DFT results

rhombohedral PrSmS3 [No. 148], (10-14) facet
functional: r²SCAN+rVV10
surface energy: 0.84 J/m²

hexagonal Li2Co3NbO8 [No. 186], (11-20) facet, non-spin-polarized
functional: r²SCAN+U
surface energy: 1.51 J/m²

Ba2CaCu2HgO6 (Hg1212), (104) facet
functional: DFT-r2SCAN
surface energy: 0.89 J/m²

orthorhombic LiBiO3 [No. 56], (032) facet
functional: DFT-r2SCAN
surface energy: 1.13 J/m²

tetragonal MnNi6Ge [No. 123], (110) facet
functional: DFT-r2SCAN
surface energy: 2.23 J/m²

L12 ScAl3, (221) facet
functional: DFT-r2SCAN
surface energy: 1.50 J/m²

Mn2Co [Cmcm], (100) surface
functional: DFT-r2SCAN
surface energy: 2.22 J/m²

cubic K3AsSe3 [No. 198], (111) facet
functional: r²SCAN+rVV10
surface energy: 0.35 J/m²

orthorhombic Lu2ZnS4 [No. 62], (201) facet
functional: DFT-r2SCAN
surface energy: 0.77 J/m²

La3Sc2Ga3O12 garnet, (100) facet
functional: DFT-r2SCAN
remark: may be polar
surface energy: 1.53 J/m²

orthorhombic Li2SnSeS2 [No. 36], (100) facet
functional: r²SCAN+rVV10
surface energy: 0.39 J/m²

omega-IrCu2Al7, (103) facet
functional: DFT-r2SCAN
surface energy: 1.48 J/m²

ε-VO(PO4) [No. 9], (11-1) facet
functional: DFT-r2SCAN
remark: may be polar
surface energy: 0.94 J/m²

tetragonal Ga2SiTe [No. 122], (110) facet
functional: r²SCAN+rVV10
surface energy: 0.81 J/m²

trigonal ordered Mg0.5Zn0.5Te0.5Se0.5 [No. 156], (10-10) facet
functional: DFT-r2SCAN
surface energy: 0.38 J/m²

orthorhombic Ba2ThO4 [No. 55], (110) facet
functional: DFT-r2SCAN
surface energy: 0.73 J/m²

orthorhombic Sc2SbSe [No. 59], (011) facet
functional: DFT-r2SCAN
surface energy: 0.84 J/m²

monoclinic Cu2TeS2 [No. 12], (20-3) facet
functional: r²SCAN+rVV10
remark: perhaps lowered by a distortion
surface energy: 0.12 J/m²

Ga2PbTe [I-42d], (116) surface
functional: r²SCAN+rVV10
surface energy: 0.50 J/m²

tetragonal KNaLaNbO5 [No. 129], (101) facet
functional: DFT-r2SCAN
surface energy: 0.63 J/m²

tetragonal Rb4BaF5 [No. 87], (110) facet
functional: DFT-r2SCAN
surface energy: 0.14 J/m²

monoclinic RbNa2NbO4 [No. 11], (011) facet
functional: DFT-r2SCAN
surface energy: 0.29 J/m²

orthorhombic ErIrGe2 [No. 71], (105) facet
functional: DFT-r2SCAN
surface energy: 1.21 J/m²

MoB3 [R-3m], (10-12) surface
functional: DFT-r2SCAN
surface energy: 3.06 J/m²